DFT results

Q: What does HSE06//r2SCAN+rVV10 give for the reaction OH(surface) + HF(g) → F(surface) + H2O(g) on hydroxylated monoclinic ZrO2 (-111) slab, 4.5 bridging OH per nm², 1.5 OH per nm² replaced by F (1.33 nm² cell) (remark: not checked against measurements)?
A: The integral reaction energy at this coverage, averaged from zero coverage is -0.57 eV and the ΔEr averaged over the coverage interval starting at 0.8 nm⁻² and ending at this coverage is -0.46 eV.

Task: estimate the transition-state theory on rev-vdW-DF2//r2SCAN+rVV10 result for the reaction NH3(g) → NH2* + H* (dissociative adsorption) at facing atoms of two dimer rows (bare Si and bare Si) on pristine Si(001)(2×1) (2.36 nm² cell) (remark: r2SCAN+rVV10 missed its lab check on barriers; the path was followed in a higher electronic state).
Answer: log_10 r for barrier crossing from the gas phase (r in s⁻¹ per unoccupied site, p = 1 Torr, T = 600 °C) 4.6, log_10 r for barrier crossing from the gas phase (r in s⁻¹ per unoccupied site, p = 1 Torr, T = 800 °C) 4.2, log_10 r for barrier crossing from the gas phase (r in s⁻¹ per unoccupied site, p = 1 Torr, T = 1000 °C) 4.0, log10 of the first-order rate constant in s⁻¹ for barrier crossing from the adsorbed state at 400 °C 5.5, log10 of the first-order rate constant in s⁻¹ for barrier crossing from the adsorbed state at 600 °C 7.1 and log10 of the first-order rate constant in s⁻¹ for barrier crossing from the adsorbed state at 800 °C 8.2

Task: estimate the RPBE//rev-vdW-DF2 result for adsorbed CH3C(CH3)NH on Si-terminated Mo3Si(110) (remark: the same calculation in rev-vdW-DF2 missed its lab check).
Answer: adsorption energy ΔE_ads (exothermic negative) -0.27 eV and formation energy taking CH4(g), NH3(g) and H2(g) as reference states 3.20 eV

Task: estimate the r2SCAN+rVV10 result for the etch step HF(g) → F (on 2 Mo) + H (on 1 O) (HF splitting its H-F bond, starting over Mo and O) on Mo(110), with half a layer of O in threefold hollows (2×1) (1.12 nm² cell) (remark: not checked against measurements).
Answer: reactant adsorption energy before reaction (negative means binding) -0.51 eV and E(product) − E(separated reactants) -1.07 eV

Task: estimate the DD-RSH-CAM result for Cr on B's site in cubic BAs (F-43m) (remark: this method missed its lab check on levels).
Answer: emission linewidth at 300 K for hole capture by the -1 charge state 0.22 eV

Q: What does transition-state theory on optB88-vdW//r2SCAN+rVV10 give for the reaction Hf(NEtMe)4 → Hf(NEtMe)3* + NEtMe* (Hf(NEtMe)4 = tetrakis(ethylmethylamido)hafnium) at a full inhibitor layer of (dimethylamino)trimethylsilane (bound by SiMe3(NMe2) → SiC5H14N* + ½ H2; 2.0 per nm²) on clean W(110) (1.48 nm² cell, gas at 10 Pa) (remark: not checked against measurements; its electronic state is in doubt; the inhibitors move aside, over an unknown barrier; with estimated vibrations)?
A: The log10 k_fwd (k_fwd in s⁻¹, adsorbed reactant) at 250 °C is -13.4.

Q: What does r2SCAN + T-matrix and Boltzmann transport give for Ag_Ga in GaAs (charge -2, no free-carrier scattering, 1e20 defects/cm³) (remark: this method missed its lab check on dopants that give free carriers; the defect's scattering is probably a little low)?
A: The mode-averaged phonon-defect scattering rate at 0.5 THz with only the interatomic force constants (IFCs) perturbed is 0.029 ns⁻¹, the mode-averaged phonon-defect scattering rate at 1 THz with only the interatomic force constants (IFCs) perturbed is 0.68 ns⁻¹, the mode-averaged phonon-defect scattering rate at 1.5 THz with only the interatomic force constants (IFCs) perturbed is 17 ns⁻¹, the mode-averaged phonon-defect scattering rate at 2 THz with only the interatomic force constants (IFCs) perturbed is 81 ns⁻¹, the mode-averaged phonon-defect scattering rate at 3 THz with only the interatomic force constants (IFCs) perturbed is 56 ns⁻¹ and the mode-averaged phonon-defect scattering rate at 4 THz with only the interatomic force constants (IFCs) perturbed is 2.2 ns⁻¹.

Q: What does LAK + Boltzmann transport with a constant mean free path give for Y5Si3C (P63/mcm) (r2SCAN structure) (remark: the same calculation in r2SCAN missed its lab check; so anisotropic that a polycrystal's value can lie far from the mean)?
A: The 295 K Hall concentration (unsigned, from the mean Hall coefficient) is 1.44 ×10²² cm⁻³ and the Hall mobility μH at 295 K per nanometer of mean free path is 1.35 cm² V⁻¹ s⁻¹.

Task: estimate the LDA result for 33.3 cation% Sc-doped layered hexagonal GaN (buckling suppressed, dopants filling complete columns parallel to c) (stress-free, Ga32Sc16N48 cell) (remark: not checked against measurements).
Answer: energy relative to the wurtzite phase 192.3 meV per formula unit

Q: What does HSE06 ΔSCF on r2SCAN geometries give for Sn on Si's site next to a vacancy of O in α-quartz SiO2 (P3221) (charge 0, atom: Sn with 3 O at 1.95 to 1.97 Å and 1 Si at 2.59 Å, part of the defect) (remark: such values missed their lab check, which had only other elements)?
A: The Sn 3d core-level shift with respect to Sn_Si in the 0 charge state is -0.70 eV.

Task: estimate the PBE0-D3(BJ) result for gaseous [CoI2]2 (remark: a ground state's spin is unsure).
Answer: dipole moment 0.19 D, ε_HOMO -7.63 eV, calculated HOMO/LUMO gap, ΔEH-L 3.98 eV, ZPE 8.3 kJ/mol, absolute entropy at 298 K (standard state) 492 J/(mol K) and harmonic wavenumber of the strongest infrared band 285 cm⁻¹

Q: What does transition-state theory on r2SCAN+rVV10 (no better than guessing on published processes) give for the initial uptake of tetrakis(ethylmethylamido)hafnium after the inhibitor (dimethylamino)trimethylsilane (100 Pa; a full layer wherever it stays) on bare W(110) vs. amorphous Si3N4 (4.3 nm⁻² NH2, 4.3 nm⁻² NH) (precursor at 10 Pa) (remark: this method missed its lab check on sticking probabilities; first steps on ideal surfaces, not a film's selectivity; one patch of a glass that a learned potential made; the slab has a lower form; this approach missed its lab check on selectivity; uptake on W(110) may be too high)?
A: The decadic logarithm of the uptake rate ratio r(W(110))/r(Si3N4) at 150 °C is -16.4, the decadic logarithm of the uptake rate ratio r(W(110))/r(Si3N4) at 250 °C is -14.0 and the decadic logarithm of the uptake rate ratio r(W(110))/r(Si3N4) at 350 °C is -12.1.